When the gas-phase protolysis RhCl3 + PH3 → Rh(PH2)Cl2 + HCl is calculated with ωB97M-V//ωB97X-D3(BJ), the Eckart transmission coefficient at 100 °C for the highest-energy transition state of the singlet path is 1, the Eckart transmission coefficient at 200 °C for the highest-energy transition state of the singlet path is 1, the Eckart transmission coefficient at 300 °C for the highest-energy transition state of the singlet path is 1 and the Eckart transmission coefficient at 400 °C for the highest-energy transition state of the singlet path is 1.
When an O dangling bond (backed by two Hf) near the interface of amorphous HfO2 on monolayer WS2 (1.2 Å into the amorphous HfO2 from interface 2) is calculated with HSE06+D3(BJ) (remark: one site in one model; a metastable level; the defect moves or rebonds away from this site; this method missed its lab check), the (+1/0) charge transition level above the VBM of monolayer WS2 is 0.49 eV.
We ran RPBE//rev-vdW-DF2 on cyclo[CCH2CH2CHCHCH2CH2CH]* → cyclo[CCH2CH2CHCHCH2CHCH]* + H* on Rh(100) (remark: not checked against measurements) and found that its reaction energy relative to isolated adsorbed species, without coadsorbate interactions is -0.45 eV.
We ran r2SCAN on r2SCAN+rVV10 geometries on a Cl atom (in Cl2MoO2; bonded to Mo; one of 2 alike) of reacted MoO2Cl2 (split into Cl2MoO (on O) and O (on Si)) on Si(111), with one OH on each top Si atom (coverage 0.87 per nm²) (remark: an idealized termination; other products may be lower) and found that its Bader charge on Cl in the ground state is -0.57 e, its Bader charge on core-ionised Cl, counting the hole's positive charge is 0.08 e, its ΔN_Bader of the adsorbate (core-hole state minus ground state, overestimates charge transfer) is 0.22 and its spread of the Cl 2p3/2 initial-state shifts across like atoms (highest minus lowest) is 0.33 eV.
When interstitial H (charge -1; 0.3 Å into the Al0.25Ga0.75N from the interface at the N face (000-1) of GaN; nearest its centre are H at 0.0 Å, Al at 1.8 Å and Ga at 1.8 Å) in a stack of pseudomorphic Al0.25Ga0.75N on GaN(0001) is calculated with PBEsol on HSE06 geometries (remark: atoms' shifts narrowly missed their lab check; one small model of the interface; the alloy is an ordered stand-in), the initial-state Al 2p XPS shift produced by the defect at a single atomic site 1.8 Å from its center is -0.52 eV, the initial-state contribution to the defect-induced Ga 2p binding-energy shift ΔE_B, averaged over 2 atoms at a distance of 1.8 Å from the defect center is -0.66 eV and the initial-state contribution to the defect-induced Ga 2p binding-energy shift ΔE_B, averaged over 2 atoms at a distance of 2.6 Å from the defect center is -0.32 eV.
We ran HISS on O vacancy in amorphous In–Ga–O with a cation ratio In:Ga of 3:1 (electron chemical potential at the CBM, 28 sampled sites that can bind excess electrons) (remark: a learned potential made the glass; not checked against measurements) and found that its proportion of sites with a stable charge of 0 is 29 %.
We ran DFT (r2SCAN) on an O atom (bonded to 1 In and 2 Ga; 3.94 Å from the defect) at an O vacancy with one H 6.0 Å away (charge -1; as H on metal; the missing O was bonded to 1 In and 2 Ga; the metals nearest to the vacant site are In at 2.0 Å, Zn at 2.3 Å, Ga at 2.5 Å, Ga at 3.0 Å and In at 3.1 Å) in amorphous multicomponent oxide with In, Ga and Zn cations in a mole ratio of 2:3:1 (remark: such values missed their lab check; a learned potential made the glass; it may ionize in a larger cell; metals trap two of the electrons, and in HSE06 such forms are almost never as stable as charge +1) and found that its ¹⁷O NMR quadrupolar coupling parameter C_Q is 5.53 MHz and its quadrupolar asymmetry is 0.73.
When interstitial Mo in zinc-blende GaAs (F-43m) (in its lowest form at each charge) is calculated with hybrid DFT (HSE06), the minimum principal component of the elastic dipole tensor, charge state +1, Fermi level at the valence band maximum (positive for expansion) is 3.2 eV, the middle principal elastic dipole moment at charge +1, Fermi level at VBM (sign convention: positive expands the crystal) is 3.2 eV and the maximum eigenvalue of the elastic dipole tensor P_ij for q = +1 and E_F = E_VBM (positive = expansive) is 5.0 eV.